formula, space group, system, theory, remark, energy of formation [eV/atom]
Au₄CuIn, #65, -, r²SCAN, -, -0.07
Ti2Pd3Pt3, R-3m, 2 + 2 superlattice, MS-B86bl, doubtful: it includes the strain energy of another functional's geometry, -0.84
Mn2NiPdAl4, Pmmm, 1 + 1 superlattice, LAK, doubtful, -0.46
CoPdMnNi, #166, 2 + 2 superlattice, GGA-PBEsol, -, 0.12
KBiSTe, #11, -, MACE-MPA-0 (machine-learned potential), -, -0.71
NbPtSi, #62, -, WC, doubtful: it includes the strain energy of another functional's geometry, -0.86
NbCoSi, #62, -, MACE-MPA-0 (machine-learned potential), -, -0.74
CoPtNiSi₃, #160, -, r²SCAN, -, -0.33